Computed values

Within rev-vdW-DF2//r²SCAN+rVV10, the reaction Cl* + H* → HCl(g) (recombinative desorption) at the two atoms of one dimer (Si-Cl and Si-H) on Si(001)-(2×1) with spectator H adatoms and a single Ge atom buried directly below the reaction site (in-plane supercell area 2.36 nm²) (remark: not checked against measurements) is found to have a reaction energy (to the separated products) of 2.80 eV.
The reaction Mo(cht)(CO)3 → C10H7MoO3* + H* (by C-H scission; Mo(cht)(CO)3 = tricarbonyl(cycloheptatriene)molybdenum) on clean Ru(0001) (in-plane cell area 1.01 nm²) was studied in rev-vdW-DF2//r²SCAN+rVV10 (remark: not checked against measurements; other bonds change too), where its reaction energy (from the separated reactants to the adsorbed products, with the surface annealed) equals -4.34 eV.
Within r²SCAN+rVV10//rev-vdW-DF2, the reaction CHCCH* → CHC* + CH* on Si-terminated CoSi2(111) (remark: not checked against measurements) is found to have a reaction energy (each species adsorbed separately) of 0.89 eV.
Within rev-vdW-DF2, CHCHCO* → CHCHC* + O* on Rh(211) (remark: not checked against measurements) is found to have a reaction energy (each species adsorbed separately) of -0.47 eV.